Relaxed structures from a DFT study of the reaction N-H* + SiMe2(OMe)2 → N-SiMe2(OMe)* + MeOH (first ligand exchange) on β-Si3N4(0001) with 6.0 NH2 and 6.0 NH per nm²

They can include metastable forms, forms that only their symmetry keeps from distorting, and reference structures, such as a clean host or a free molecule. Many lattices were held, and may come from another functional. Learned potentials proposed many of the starting structures, and made any amorphous part.

A slab (4 C, 57 H, 69 N, 2 O and 46 Si atoms), relaxed in r2SCAN+rVV10 with the first 60 atoms held:
178
Lattice="13.1581 0 0 -6.5791 11.3953 0 0 0 27.5" pbc="T T F"
H 10.907 0.976 6
H 6.859 1.361 6
H 1.971 1.461 6
H 4.328 4.775 6
H 0.28 5.159 6
H 8.55 5.26 6
H -2.251 8.573 6
H 6.859 8.958 6
H 1.971 9.058 6
H 4.546 1.866 6.36
H -0.657 2.727 6.36
H 9.268 3.005 6.359
H -2.033 5.664 6.36
H 5.922 6.525 6.36
H 2.69 6.803 6.359
H 4.546 9.463 6.36
H -0.657 10.323 6.36
H -3.89 10.602 6.359
N 8.772 0 7.197
Si 10.487 0.212 7.197
Si 7.731 1.378 7.197
Si 1.52 2.207 7.197
N -0.203 2.392 7.197
N 4.609 2.426 7.197
N 8.752 2.779 7.197
N 2.193 3.798 7.197
Si 3.908 4.011 7.197
Si 1.152 5.177 7.197
Si 8.099 6.006 7.197
N -1.97 6.225 7.197
N 6.376 6.19 7.197
N 2.173 6.577 7.197
N -4.386 7.597 7.197
Si -2.672 7.809 7.197
Si 7.731 8.975 7.197
Si 1.52 9.804 7.197
N -0.203 9.989 7.197
N 4.609 10.023 7.197
N -4.406 10.375 7.197
N 4.386 0 8.649
N 10.985 1.02 8.649
N 1.97 1.372 8.649
N 6.782 1.406 8.649
Si 5.059 1.591 8.649
Si -1.152 2.42 8.649
Si 9.251 3.586 8.649
N -2.193 3.798 8.649
N 4.406 4.818 8.649
N 0.203 5.205 8.649
N 8.549 5.171 8.649
Si -1.52 5.39 8.649
Si 5.427 6.218 8.649
Si 2.672 7.384 8.649
N 4.386 7.597 8.649
N -2.173 8.617 8.649
N 1.97 8.969 8.649
N 6.782 9.003 8.649
Si 5.059 9.188 8.649
Si -1.152 10.017 8.649
Si -3.908 11.183 8.649
N 8.771 0.001 10.128
Si 10.493 0.203 10.104
Si 7.737 1.393 10.105
Si 1.504 2.208 10.102
N -0.22 2.391 10.096
N 4.619 2.412 10.096
N 8.759 2.793 10.093
N 2.193 3.798 10.131
Si 3.914 3.996 10.101
Si 1.158 5.187 10.102
Si 8.086 6.007 10.101
N -1.962 6.212 10.094
N 6.361 6.189 10.094
N 2.18 6.59 10.092
N -4.387 7.598 10.126
Si -2.668 7.796 10.101
Si 7.738 8.987 10.102
Si 1.509 9.809 10.092
N -0.217 9.986 10.095
N 4.616 10.009 10.102
N -4.4 10.39 10.095
Si 2.674 7.394 11.548
N 1.967 8.976 11.547
Si -1.171 10.003 11.549
N 4.387 0.001 11.65
N 10.979 1.009 11.556
N 1.951 1.378 11.556
N 6.799 1.418 11.559
Si 5.082 1.587 11.56
Si -1.167 2.408 11.558
Si 9.245 3.601 11.556
N -2.194 3.8 11.647
N 4.411 4.802 11.554
N 0.214 5.222 11.555
N 8.535 5.178 11.553
Si -1.506 5.386 11.555
Si 5.421 6.203 11.556
N -2.175 8.601 11.553
N 6.798 9.011 11.557
Si 5.078 9.185 11.565
Si -3.912 11.202 11.554
N 4.39 7.595 11.654
N -0.158 2.42 12.938
N 4.555 2.452 12.937
N 8.742 2.734 12.933
N 6.426 6.215 12.937
N -2.008 6.253 12.939
N 2.182 6.522 12.934
N -0.157 9.98 12.925
N 4.566 10.064 12.936
N -4.404 10.327 12.936
Si 10.482 0.241 13.032
Si 7.715 1.377 13.044
Si 1.535 2.212 13.019
Si 3.895 4.025 13.015
Si 1.14 5.163 13.018
Si 8.122 6.004 13.019
Si -2.674 7.825 13.023
Si 7.735 8.959 13.014
Si 1.529 9.845 12.968
N 8.772 0.003 13.177
N 2.19 3.803 13.178
N -4.38 7.595 13.175
H 4.118 1.821 13.611
H 9.473 2.717 13.645
H -0.505 3.087 13.628
H -2.431 5.62 13.621
H 2.955 6.417 13.596
H 6.076 6.882 13.625
H -3.646 10.282 13.618
H -0.555 10.486 13.709
H 4.508 9.53 13.8
N 10.911 1.134 14.434
N 2.11 1.382 14.423
N 4.326 4.943 14.416
N 0.15 5.109 14.43
N 8.677 5.177 14.429
H 2.837 8.451 14.356
N -2.253 8.717 14.44
N 6.754 8.896 14.435
N 6.819 1.392 14.493
H 1.258 8.121 14.465
N 1.925 8.895 14.452
H 1.797 0.429 14.557
H 11.889 1.34 14.58
H 5.995 1.965 14.573
H 8.346 4.236 14.593
H 5.309 5.13 14.562
H -0.542 5.835 14.559
H -1.289 8.889 14.705
H 6.201 9.701 14.691
H 6.788 0.553 15.059
H 7.232 8.531 15.249
H 10.463 0.811 15.283
H 2.045 1.916 15.28
H 3.887 4.623 15.27
H 0.639 4.903 15.291
H 8.658 5.727 15.278
H -2.798 8.456 15.251
O 3.747 9.427 15.885
O 0.287 9.96 15.882
Si 2.009 9.638 16.232
H 8.478 0.738 16.426
H -1.619 10.223 16.581
H 5.326 10.46 16.75
H 2.199 7.26 16.859
H 5.369 8.686 16.9
C 4.707 9.56 16.9
C -0.585 10.398 16.899
H 6.102 0.076 17.108
C 2.244 11.326 17.082
H 9.85 0.152 17.376
C 1.807 8.148 17.37
H 0.77 7.944 17.649
H -0.423 9.861 17.846
H 4.264 9.639 17.902
H 1.632 11.393 17.988
H 2.387 8.248 18.293

A slab (4 C, 57 H, 69 N, 2 O and 46 Si atoms), relaxed in r2SCAN+rVV10 with the first 60 atoms held:
178
Lattice="13.1581 0 0 -6.5791 11.3953 0 0 0 27.5" pbc="T T F"
H 10.907 0.976 6
H 6.859 1.361 6
H 1.971 1.461 6
H 4.328 4.775 6
H 0.28 5.159 6
H 8.55 5.26 6
H -2.251 8.573 6
H 6.859 8.958 6
H 1.971 9.058 6
H 4.546 1.866 6.36
H -0.657 2.727 6.36
H 9.268 3.005 6.359
H -2.033 5.664 6.36
H 5.922 6.525 6.36
H 2.69 6.803 6.359
H 4.546 9.463 6.36
H -0.657 10.323 6.36
H -3.89 10.602 6.359
N 8.772 0 7.197
Si 10.487 0.212 7.197
Si 7.731 1.378 7.197
Si 1.52 2.207 7.197
N -0.203 2.392 7.197
N 4.609 2.426 7.197
N 8.752 2.779 7.197
N 2.193 3.798 7.197
Si 3.908 4.011 7.197
Si 1.152 5.177 7.197
Si 8.099 6.006 7.197
N -1.97 6.225 7.197
N 6.376 6.19 7.197
N 2.173 6.577 7.197
N -4.386 7.597 7.197
Si -2.672 7.809 7.197
Si 7.731 8.975 7.197
Si 1.52 9.804 7.197
N -0.203 9.989 7.197
N 4.609 10.023 7.197
N -4.406 10.375 7.197
N 4.386 0 8.649
N 10.985 1.02 8.649
N 1.97 1.372 8.649
N 6.782 1.406 8.649
Si 5.059 1.591 8.649
Si -1.152 2.42 8.649
Si 9.251 3.586 8.649
N -2.193 3.798 8.649
N 4.406 4.818 8.649
N 0.203 5.205 8.649
N 8.549 5.171 8.649
Si -1.52 5.39 8.649
Si 5.427 6.218 8.649
Si 2.672 7.384 8.649
N 4.386 7.597 8.649
N -2.173 8.617 8.649
N 1.97 8.969 8.649
N 6.782 9.003 8.649
Si 5.059 9.188 8.649
Si -1.152 10.017 8.649
Si -3.908 11.183 8.649
Si 10.493 0.2 10.104
Si 7.738 1.391 10.107
Si 1.503 2.207 10.101
N -0.221 2.391 10.096
N 4.619 2.413 10.095
N 8.761 2.792 10.092
N 2.193 3.799 10.135
Si 3.915 3.996 10.099
Si 1.159 5.189 10.101
Si 8.087 6.007 10.101
N -1.962 6.212 10.094
N 6.361 6.189 10.094
N 2.184 6.588 10.093
N 8.77 7.598 10.129
Si -2.667 7.797 10.101
Si 7.736 8.988 10.102
Si 1.507 9.804 10.104
N -0.218 9.988 10.092
N 4.616 10.007 10.097
N -4.403 10.39 10.092
N 2.193 11.394 10.133
Si 2.672 7.402 11.548
Si -1.171 10.008 11.545
Si -3.913 11.2 11.55
N 4.381 0.002 11.634
N 10.991 0.995 11.56
N 1.948 1.377 11.556
N 6.8 1.424 11.562
Si 5.085 1.58 11.553
Si -1.168 2.405 11.558
Si 9.246 3.601 11.554
N -2.192 3.8 11.645
N 4.416 4.798 11.557
N 0.218 5.224 11.557
N 8.532 5.177 11.555
Si -1.505 5.386 11.556
Si 5.422 6.207 11.555
N 4.389 7.595 11.648
N -2.174 8.601 11.553
N 1.947 8.968 11.563
N 6.794 9.021 11.558
Si 5.074 9.186 11.561
N -0.157 2.428 12.935
N 4.549 2.432 12.936
N 8.752 2.728 12.928
N 6.42 6.221 12.943
N -2.014 6.253 12.939
N 2.206 6.497 12.93
N -0.169 10.023 12.915
N 4.545 10.04 12.944
N -4.397 10.325 12.932
Si 10.466 0.225 13.029
Si 7.723 1.37 13.046
Si 1.532 2.204 13.018
Si 3.896 4.004 12.999
Si 1.144 5.151 13.018
Si 8.119 6.008 13.02
Si -2.677 7.828 13.022
Si 7.73 8.966 13.018
Si 1.52 9.81 13.027
N 2.197 3.794 13.187
N -4.384 7.599 13.178
N 2.184 11.39 13.188
H 4.095 1.799 13.597
H 9.488 2.709 13.635
H -0.503 3.096 13.626
H -2.441 5.62 13.617
H 2.987 6.418 13.579
H 6.095 6.921 13.614
H 4.167 9.406 13.648
H -3.635 10.274 13.61
H -0.58 10.54 13.684
H 1.844 7.905 14.209
N 10.926 1.135 14.417
N 2.095 1.37 14.427
N 4.41 4.861 14.441
N 0.145 5.101 14.422
N 8.673 5.174 14.426
N -2.26 8.725 14.438
N 1.939 8.901 14.427
N 6.738 8.903 14.419
H 1.782 0.415 14.54
H 11.909 1.328 14.543
N 6.839 1.432 14.509
H 5.995 1.983 14.548
H 5.424 4.965 14.455
H -0.539 5.839 14.522
H 8.36 4.225 14.583
H 6.028 9.606 14.561
H -1.297 8.921 14.678
H 6.8 0.604 15.089
H 10.49 0.837 15.279
H 1.977 1.897 15.284
H 4.119 4.334 15.261
H 0.648 4.947 15.287
H 8.667 5.717 15.279
H 4.246 6.533 15.324
H -2.785 8.456 15.26
H 7.194 8.643 15.282
O 4.354 7.269 15.965
O 0.15 10.133 16.02
Si 1.575 9.245 16.058
H 6.343 6.684 16.235
H 0.391 7.138 16.547
H 3.855 9.998 16.598
H 2.702 11.355 16.681
C 5.429 6.907 16.806
C 2.853 10.296 16.917
H -1.396 11.13 16.908
H 2.12 7.025 16.956
C 1.238 7.67 16.992
C -0.488 10.593 17.198
H 5.196 6.033 17.432
H 5.636 7.752 17.469
H 0.155 11.278 17.765
H -0.774 9.759 17.851
H 1.002 7.862 18.043
H 2.804 10.193 18.006

A slab (4 C, 57 H, 69 N, 2 O and 46 Si atoms), relaxed in r2SCAN+rVV10 with the first 60 atoms held:
178
Lattice="13.1581 0 0 -6.5791 11.3953 0 0 0 27.5" pbc="T T F"
H 10.907 0.976 6
H 6.859 1.361 6
H 1.971 1.461 6
H 4.328 4.775 6
H 0.28 5.159 6
H 8.55 5.26 6
H -2.251 8.573 6
H 6.859 8.958 6
H 1.971 9.058 6
H 4.546 1.866 6.36
H -0.657 2.727 6.36
H 9.269 3.005 6.359
H -2.033 5.664 6.36
H 5.922 6.525 6.36
H 2.689 6.803 6.359
H 4.546 9.463 6.36
H -0.657 10.323 6.36
H -3.89 10.602 6.359
N 8.772 0 7.197
Si 10.487 0.212 7.197
Si 7.731 1.379 7.197
Si 1.52 2.207 7.197
N -0.203 2.392 7.197
N 4.609 2.426 7.197
N 8.752 2.779 7.197
N 2.193 3.798 7.197
Si 3.908 4.011 7.197
Si 1.152 5.177 7.197
Si 8.099 6.006 7.197
N -1.97 6.225 7.197
N 6.376 6.191 7.197
N 2.173 6.577 7.197
N -4.386 7.597 7.197
Si -2.672 7.809 7.197
Si 7.731 8.975 7.197
Si 1.52 9.804 7.197
N -0.203 9.989 7.197
N 4.609 10.023 7.197
N -4.406 10.375 7.197
N 4.386 0 8.649
N 10.985 1.02 8.649
N 1.97 1.372 8.649
N 6.783 1.406 8.649
Si 5.059 1.591 8.649
Si -1.152 2.42 8.649
Si 9.251 3.586 8.649
N -2.193 3.799 8.649
N 4.406 4.818 8.649
N 0.203 5.205 8.649
N 8.549 5.171 8.649
Si -1.52 5.389 8.649
Si 5.427 6.218 8.649
Si 2.672 7.384 8.649
N 4.386 7.597 8.649
N -2.173 8.617 8.649
N 1.97 8.969 8.649
N 6.782 9.003 8.649
Si 5.059 9.188 8.649
Si -1.152 10.017 8.649
Si -3.908 11.183 8.649
N 8.774 0 10.13
Si 10.495 0.201 10.101
Si 7.74 1.39 10.1
Si 1.507 2.208 10.101
N -0.218 2.391 10.093
N 4.618 2.414 10.091
N 8.76 2.792 10.093
N 2.193 3.799 10.129
Si 3.914 4 10.105
Si 1.159 5.188 10.102
Si 8.083 6.007 10.101
N -1.961 6.211 10.093
N 6.358 6.191 10.096
N 2.182 6.591 10.097
N -4.386 7.597 10.135
Si -2.665 7.796 10.101
Si 7.738 8.988 10.101
Si 1.507 9.807 10.099
N -0.218 9.988 10.093
N 4.618 10.009 10.095
N -4.4 10.39 10.094
Si 5.075 1.585 11.549
N 10.993 1.003 11.555
N 1.952 1.377 11.554
N 6.795 1.417 11.552
Si -1.159 2.409 11.556
Si 9.249 3.603 11.553
N -2.191 3.798 11.646
N 4.41 4.797 11.562
N 0.218 5.219 11.556
N 8.532 5.175 11.553
Si -1.501 5.385 11.554
Si 5.412 6.2 11.56
Si 2.666 7.402 11.556
N -2.165 8.598 11.556
N 1.955 8.978 11.555
N 6.795 9.018 11.556
Si 5.074 9.184 11.557
Si -1.164 10.006 11.552
Si -3.912 11.201 11.554
N -2.193 11.394 11.64
N 4.385 7.596 11.658
N -0.153 2.42 12.937
N 4.566 2.446 12.924
N 8.755 2.728 12.934
N -2.024 6.247 12.934
N 6.428 6.227 12.937
N 2.156 6.533 12.939
N -0.161 10.023 12.936
N 4.56 10.051 12.939
N -4.401 10.322 12.936
Si 10.475 0.232 13.017
Si 7.721 1.37 13.015
Si 1.544 2.213 13.018
Si 3.903 4.013 13.04
Si 1.139 5.157 13.026
Si 8.121 6.009 13.015
Si -2.678 7.824 13.017
Si 7.73 8.961 13.013
Si 1.533 9.814 13.012
N 8.771 0.006 13.181
N 2.195 3.804 13.18
N -4.382 7.598 13.185
H 4.18 1.817 13.628
H 9.514 2.679 13.615
H -0.482 3.116 13.61
H -2.461 5.612 13.604
H 6.101 6.92 13.611
H 4.128 9.42 13.615
H -3.643 10.279 13.619
H -0.496 10.71 13.614
H 2.844 6.599 13.682
N 10.918 1.136 14.42
N 6.72 1.312 14.424
N 2.106 1.377 14.42
N 0.13 5.077 14.415
N 8.687 5.173 14.419
N -2.231 8.722 14.425
N 6.722 8.902 14.425
N 2.09 8.994 14.429
H 11.895 1.367 14.542
H 6.058 2.068 14.549
N 4.43 4.726 14.505
H 5.368 5.104 14.515
H -0.589 5.778 14.518
H -1.251 8.948 14.537
H 6.071 9.671 14.527
H 1.785 0.429 14.564
H 8.372 4.223 14.557
H 1.756 8.058 14.616
H 3.803 5.274 15.08
H 10.49 0.828 15.283
H 7.231 1.131 15.278
H 2.082 1.922 15.27
H 0.566 4.835 15.298
H 8.643 5.711 15.275
H -2.634 8.379 15.287
H 7.248 8.756 15.279
H 2.037 9.566 15.263
H 4.62 7.618 15.539
H -0.025 7.254 16.313
O 2.998 6.666 16.358
H 2.978 3.65 16.513
C 4.108 7.544 16.501
H 3.789 8.553 16.79
O 1.418 4.782 17.313
H 4.811 7.164 17.252
C 0.376 7.368 17.324
H 1.723 2.765 17.432
C 2.319 3.68 17.388
Si 1.894 6.335 17.539
H 0.597 8.429 17.479
H -0.404 7.082 18.036
H 2.936 3.73 18.293
C 2.689 6.577 19.203
H 3.599 5.981 19.318
H 2.964 7.625 19.359
H 2 6.295 20.004

A slab (4 C, 57 H, 69 N, 2 O and 46 Si atoms), relaxed in r2SCAN+rVV10 with the first 60 atoms held:
178
Lattice="13.1581 0 0 -6.5791 11.3953 0 0 0 27.5" pbc="T T F"
H 10.907 0.976 6
H 6.859 1.361 6
H 1.971 1.461 6
H 4.328 4.775 6
H 0.28 5.159 6
H 8.55 5.26 6
H -2.251 8.573 6
H 6.859 8.958 6
H 1.971 9.058 6
H 4.546 1.866 6.36
H -0.657 2.727 6.36
H 9.269 3.005 6.359
H -2.033 5.664 6.36
H 5.922 6.525 6.36
H 2.689 6.803 6.359
H 4.546 9.463 6.36
H -0.657 10.323 6.36
H -3.89 10.602 6.359
N 8.772 0 7.197
Si 10.487 0.212 7.197
Si 7.731 1.379 7.197
Si 1.52 2.207 7.197
N -0.203 2.392 7.197
N 4.609 2.426 7.197
N 8.752 2.779 7.197
N 2.193 3.798 7.197
Si 3.908 4.011 7.197
Si 1.152 5.177 7.197
Si 8.099 6.006 7.197
N -1.97 6.225 7.197
N 6.376 6.191 7.197
N 2.173 6.577 7.197
N -4.386 7.597 7.197
Si -2.672 7.809 7.197
Si 7.731 8.975 7.197
Si 1.52 9.804 7.197
N -0.203 9.989 7.197
N 4.609 10.023 7.197
N -4.406 10.375 7.197
N 4.386 0 8.649
N 10.985 1.02 8.649
N 1.97 1.372 8.649
N 6.783 1.406 8.649
Si 5.059 1.591 8.649
Si -1.152 2.42 8.649
Si 9.251 3.586 8.649
N -2.193 3.799 8.649
N 4.406 4.818 8.649
N 0.203 5.205 8.649
N 8.549 5.171 8.649
Si -1.52 5.389 8.649
Si 5.427 6.218 8.649
Si 2.672 7.384 8.649
N 4.386 7.597 8.649
N -2.173 8.617 8.649
N 1.97 8.969 8.649
N 6.782 9.003 8.649
Si 5.059 9.188 8.649
Si -1.152 10.017 8.649
Si -3.908 11.183 8.649
N 8.772 0 10.129
Si 10.493 0.2 10.101
Si 7.738 1.39 10.101
Si 1.506 2.207 10.102
N -0.219 2.391 10.094
N 4.616 2.413 10.094
N 8.76 2.792 10.094
N 2.192 3.798 10.132
Si 3.913 3.998 10.101
Si 1.159 5.189 10.102
Si 8.085 6.007 10.101
N -1.962 6.211 10.094
N 6.36 6.19 10.094
N 2.181 6.59 10.094
N -4.386 7.598 10.133
Si -2.665 7.797 10.101
Si 7.738 8.988 10.102
Si 1.506 9.805 10.1
N -0.219 9.989 10.094
N 4.618 10.01 10.094
N -4.399 10.39 10.095
N 4.386 0.001 11.648
N 10.992 1.002 11.554
N 1.951 1.376 11.557
N 6.795 1.422 11.553
Si 5.077 1.589 11.556
Si -1.162 2.407 11.556
Si 9.246 3.601 11.555
N -2.193 3.797 11.647
N 4.41 4.802 11.555
N 0.215 5.22 11.557
N 8.532 5.175 11.555
Si -1.505 5.384 11.555
Si 5.415 6.206 11.555
Si 2.668 7.399 11.555
N 4.386 7.597 11.647
N -2.167 8.599 11.555
N 1.952 8.971 11.553
N 6.794 9.018 11.556
Si 5.074 9.184 11.557
Si -1.163 10.007 11.555
Si -3.912 11.199 11.557
N -0.157 2.418 12.94
N 4.562 2.455 12.937
N 8.752 2.728 12.937
N -2.022 6.247 12.937
N 6.42 6.218 12.937
N 2.177 6.524 12.939
N -0.159 10.023 12.938
N 4.56 10.049 12.939
N -4.404 10.32 12.939
Si 10.473 0.227 13.014
Si 7.722 1.366 13.02
Si 1.538 2.21 13.019
Si 3.897 4.026 13.017
Si 1.144 5.163 13.019
Si 8.114 6.005 13.017
Si -2.685 7.82 13.013
Si 7.722 8.959 13.018
Si 1.538 9.808 13.012
N 8.77 0.002 13.166
N 2.192 3.8 13.183
N 8.77 7.596 13.183
H 4.149 1.822 13.622
H 9.51 2.679 13.62
H -0.497 3.098 13.622
H -2.45 5.613 13.613
H 2.939 6.471 13.617
H 6.083 6.9 13.618
H 4.136 9.419 13.622
H -3.644 10.27 13.619
H -0.476 10.739 13.595
N 10.906 1.132 14.422
N 6.73 1.281 14.422
N 2.106 1.376 14.424
N 4.337 4.931 14.424
N 0.14 5.098 14.425
N 8.676 5.173 14.425
N -2.229 8.726 14.415
N 6.719 8.887 14.424
N 2.087 8.986 14.432
H -0.539 5.838 14.542
H 1.79 8.023 14.536
H -1.244 8.947 14.493
H 1.796 0.422 14.554
H 11.886 1.329 14.571
H 6.063 2.02 14.589
H 8.368 4.218 14.553
H 5.319 5.134 14.555
H 6.045 9.631 14.553
H 10.451 0.815 15.268
H 7.183 0.956 15.269
H 2.038 1.909 15.282
H 3.906 4.606 15.28
H 0.636 4.908 15.286
H 8.599 5.706 15.281
H -2.605 8.372 15.286
H 7.213 8.677 15.281
H 1.891 9.523 15.269
H -1.676 10.961 15.881
H -0.014 8.254 16.433
H 3.145 10.348 16.881
O 1.225 11.14 16.951
C -1.576 11.164 16.951
H 5.024 0.857 17.073
H 9.591 0.649 17.407
H -2.474 10.785 17.45
C 0.041 8.549 17.485
C 2.548 11.055 17.468
Si -0.063 10.389 17.678
H 0.984 8.169 17.892
H -0.773 8.053 18.021
H 2.554 10.736 18.517
H 7.267 1.239 19.348
O 0.032 10.651 19.303
H 5.551 0.992 19.747
C 6.556 0.566 19.844
H 6.81 0.509 20.904

A slab (4 C, 57 H, 69 N, 2 O and 46 Si atoms), relaxed in r2SCAN+rVV10 with the first 60 atoms held:
178
Lattice="13.1581 0 0 -6.5791 11.3953 0 0 0 27.5" pbc="T T F"
H 10.907 0.976 6
H 6.859 1.361 6
H 1.971 1.461 6
H 4.328 4.775 6
H 0.28 5.159 6
H 8.55 5.26 6
H -2.251 8.573 6
H 6.859 8.958 6
H 1.971 9.058 6
H 4.546 1.866 6.36
H -0.657 2.727 6.36
H 9.269 3.005 6.359
H -2.033 5.664 6.36
H 5.922 6.525 6.36
H 2.689 6.803 6.359
H 4.546 9.463 6.36
H -0.657 10.323 6.36
H -3.89 10.602 6.359
N 8.772 0 7.197
Si 10.487 0.212 7.197
Si 7.731 1.379 7.197
Si 1.52 2.207 7.197
N -0.203 2.392 7.197
N 4.609 2.426 7.197
N 8.752 2.779 7.197
N 2.193 3.798 7.197
Si 3.908 4.011 7.197
Si 1.152 5.177 7.197
Si 8.099 6.006 7.197
N -1.97 6.225 7.197
N 6.376 6.191 7.197
N 2.173 6.577 7.197
N -4.386 7.597 7.197
Si -2.672 7.809 7.197
Si 7.731 8.975 7.197
Si 1.52 9.804 7.197
N -0.203 9.989 7.197
N 4.609 10.023 7.197
N -4.406 10.375 7.197
N 4.386 0 8.649
N 10.985 1.02 8.649
N 1.97 1.372 8.649
N 6.783 1.406 8.649
Si 5.059 1.591 8.649
Si -1.152 2.42 8.649
Si 9.251 3.586 8.649
N -2.193 3.799 8.649
N 4.406 4.818 8.649
N 0.203 5.205 8.649
N 8.549 5.171 8.649
Si -1.52 5.389 8.649
Si 5.427 6.218 8.649
Si 2.672 7.384 8.649
N 4.386 7.597 8.649
N -2.173 8.617 8.649
N 1.97 8.969 8.649
N 6.782 9.003 8.649
Si 5.059 9.188 8.649
Si -1.152 10.017 8.649
Si -3.908 11.183 8.649
N 8.772 0 10.129
Si 10.494 0.2 10.102
Si 7.738 1.39 10.101
Si 1.506 2.207 10.102
N -0.219 2.392 10.095
N 4.617 2.413 10.095
N 8.759 2.793 10.094
N 2.193 3.797 10.132
Si 3.914 3.998 10.101
Si 1.159 5.188 10.101
Si 8.085 6.006 10.101
N -1.961 6.212 10.094
N 6.36 6.19 10.095
N 2.182 6.589 10.092
N -4.386 7.597 10.133
Si -2.664 7.797 10.101
Si 7.739 8.987 10.101
Si 1.506 9.805 10.098
N -0.219 9.99 10.093
N 4.619 10.011 10.094
N -4.398 10.389 10.095
N 1.951 8.971 11.546
N 4.387 0 11.648
N 10.992 1.002 11.556
N 1.951 1.375 11.557
N 6.795 1.42 11.555
Si 5.076 1.588 11.557
Si -1.163 2.408 11.557
Si 9.245 3.601 11.556
N -2.194 3.798 11.648
N 4.412 4.801 11.556
N 0.215 5.216 11.556
N 8.531 5.175 11.556
Si -1.505 5.384 11.555
Si 5.416 6.207 11.556
Si 2.667 7.4 11.553
N 4.386 7.597 11.647
N -2.166 8.599 11.556
N 6.796 9.017 11.556
Si 5.076 9.185 11.555
Si -1.162 10.006 11.555
Si -3.911 11.199 11.556
N -0.16 2.417 12.941
N 4.564 2.452 12.94
N 8.752 2.726 12.938
N -2.018 6.249 12.937
N 6.422 6.221 12.938
N 2.178 6.517 12.932
N -0.155 10.015 12.935
N 4.567 10.049 12.938
N -4.401 10.321 12.939
Si 10.477 0.226 13.018
Si 7.726 1.36 13.016
Si 1.535 2.207 13.02
Si 3.897 4.024 13.018
Si 1.145 5.159 13.017
Si 8.117 6.008 13.018
Si -2.68 7.823 13.017
Si 7.726 8.96 13.017
Si 1.541 9.805 13.008
N 8.774 -0.001 13.167
N 2.193 3.796 13.182
N -4.384 7.598 13.184
H 4.143 1.818 13.621
H 9.513 2.674 13.618
H -0.499 3.096 13.625
H -2.446 5.615 13.615
H 2.937 6.469 13.612
H 6.085 6.903 13.619
H 4.123 9.414 13.605
H -3.639 10.27 13.617
H -0.486 10.702 13.614
N 10.899 1.122 14.434
N 6.732 1.28 14.428
N 2.098 1.373 14.426
N 4.336 4.931 14.425
N 0.143 5.097 14.425
N 8.679 5.175 14.424
N -2.231 8.726 14.423
N 6.72 8.895 14.426
N 2.118 8.973 14.394
H 1.791 0.418 14.55
H 5.32 5.134 14.548
H -0.538 5.836 14.538
H 1.83 8.016 14.539
H -1.249 8.938 14.538
H 6.046 9.643 14.53
H 11.875 1.332 14.593
H 6.063 2.025 14.57
H 8.376 4.218 14.551
H 2.171 9.513 15.248
H 10.433 0.809 15.277
H 7.241 1.067 15.277
H 2.022 1.903 15.284
H 3.921 4.586 15.281
H 0.642 4.917 15.287
H 8.609 5.705 15.282
H -2.647 8.396 15.284
H 7.229 8.732 15.285
H 4.111 8.763 16.383
H 0.658 7.568 16.507
H -0.209 10.512 16.514
H 4.747 10.339 16.9
C 4.029 9.55 17.141
O 2.721 10.12 17.134
H 2.157 7.114 17.326
C 1.206 7.64 17.451
C 0.008 10.493 17.587
H 6.757 0.131 17.907
Si 1.465 9.409 17.947
H 4.279 9.134 18.125
H -0.887 10.127 18.099
H 0.635 7.113 18.22
O 1.833 9.349 19.55
H 3.082 10.993 19.849
C 2.191 10.515 20.275
H 1.376 11.248 20.285
H 2.407 10.223 21.304
